Calculated properties

[RPBE] YbPtInGa intermetallic (space group No. 62), (001) surface plane (remark: on (001), next to Ga and Yb): barrier to splitting gaseous H2 in RPBE = 0.36 eV, transition-state energy for splitting H2 in RPBE = 0.36 eV
[r2SCAN] PbTaZr₂LuC₃ (space group No. 166): density = 10.46 g/cm³, energy above competing phases = 20 meV/atom, cohesive energy = 6.98 eV/atom, states at Fermi level = 0.36 per eV per atom
[r2SCAN+rVV10] actinium protactinium carbide AcPaC₂ (space group No. 166): volume = 19.1 Å³/atom
[r2SCAN+rVV10] Zr2C (space group R-3m), no spin: volume = 17.2 Å³/atom
[the study of a defect in HSE06 (with r2SCAN+rVV10's lattice and size correction)] copper beryllium aluminum telluride CuBe₂AlTe₄ (space group No. 121), Si at the Al position: Si's donor level below the conduction-band bottom, by HSE06 = 0.84 eV, defect's acceptor level by HSE06, above the valence-band top = 1.69 eV, defect's deepest level by HSE06, from the nearer band edge = 0.84 eV
[r2SCAN+rVV10] MgCd2ZnS4 (space group I-4): volume = 22.8 Å³/atom
[r2SCAN] lithium metaantimonate (space group No. 161): density = 5.74 g/cm³, energy above competing phases = 20 meV/atom, cohesive energy = 4.36 eV/atom
[r2SCAN] Cr₁₂V₉Nb₁₆BaSi₈ (space group No. 187): volume = 15.4 Å³/atom